Computed values

## tetragonal W₂CoNi intermetallic in I4/mmm
DFT-LDA results
density of electronic states g(E) within roughly 0.4 eV on either side of the Fermi level: 0.815 states/eV per atom
highest zone-center phonon frequency of the computed cell: 237.1 cm⁻¹
largest on-site spin moment: 0.000 Bohr magnetons

## CdSnSe in Cmme
r2SCAN-L results
density of electronic states g(E) within roughly 0.4 eV on either side of the Fermi level: 0.219 states/eV per atom

## hexagonal ScCuSi (scandium copper silicide) in P6₃/mmc
WC results
density of electronic states g(E) within roughly 0.4 eV on either side of the Fermi level: 0.487 states/eV per atom

## ZrTiCo4 in F-43m
mBEEF results
density of electronic states g(E) within roughly 0.4 eV on either side of the Fermi level: 1.224 states/eV per atom

## hexagonal Fe₃Ir intermetallic in P6₃/mmc
DFT-LDA results
density of electronic states g(E) within roughly 0.4 eV on either side of the Fermi level: 1.291 states/eV per atom

## cubic V₆PdPt intermetallic in Pm3̄, 1 + 1 superlattice
LDA+SOC results
density of electronic states g(E) within roughly 0.4 eV on either side of the Fermi level: 1.316 states/eV per atom

## AgAu in Pbcm, 2 + 2 superlattice
DFT (r2SCAN) results
density of electronic states g(E) within roughly 0.4 eV on either side of the Fermi level: 0.270 states/eV per atom
Poisson's ratio (Hill): 0.396
aggregate compressional wave velocity V_P: 3.341 km/s
polycrystalline transverse sound velocity: 1.386 km/s
elastic-constant Debye temperature T_D: 180.0 K

## rhombohedral CdAgCuAuSc₄ in R3̄m, 2 + 2 superlattice
HSE12s results
density of electronic states g(E) within roughly 0.4 eV on either side of the Fermi level: 0.550 states/eV per atom

## tetragonal ordered Ni₂Ge₀.₅Si₀.₅ in P4/mmm
DFT (r2SCAN) results
density of electronic states g(E) within roughly 0.4 eV on either side of the Fermi level: 0.440 states/eV per atom

## trigonal NbMoNi₆ intermetallic in P3̄m1, 2 + 2 superlattice
DFT (r2SCAN) results
density of electronic states g(E) within roughly 0.4 eV on either side of the Fermi level: 0.752 states/eV per atom

## CVMo in P3m1, 3 + 3 superlattice
rev-vdW-DF2 results
density of electronic states g(E) within roughly 0.4 eV on either side of the Fermi level: 0.561 states/eV per atom

## hexagonal ordered Sc₂Zr₀.₅Ti₀.₅O in P6̄m2, 1 + 1 superlattice
hybrid DFT (HSE06) results
density of electronic states g(E) within roughly 0.4 eV on either side of the Fermi level: 0.611 states/eV per atom

## tetragonal Fe₂Co₂Al₃Si (iron cobalt aluminum silicide) in P4mm, 2 + 2 superlattice
DFT-LDA results
density of electronic states g(E) within roughly 0.4 eV on either side of the Fermi level: 0.671 states/eV per atom
spin polarization near E_F: -9.01 %
largest on-site spin moment: 0.215 Bohr magnetons

## Zr2WSiGe in Pmc21, 2 + 2 superlattice
DFT-LDA results
density of electronic states g(E) within roughly 0.4 eV on either side of the Fermi level: 0.372 states/eV per atom

## tetragonal GdLuTi₄Ir₄ intermetallic in P4/nmm, 2 + 2 superlattice
DFT (PBEsol) results
density of electronic states g(E) within roughly 0.4 eV on either side of the Fermi level: 0.929 states/eV per atom
spin polarization near E_F: -7.29 %
largest on-site spin moment: 7.099 Bohr magnetons

## TaNbB3 in C2/m, 2 + 2 superlattice
DFT (r2SCAN) results
density of electronic states g(E) within roughly 0.4 eV on either side of the Fermi level: 0.261 states/eV per atom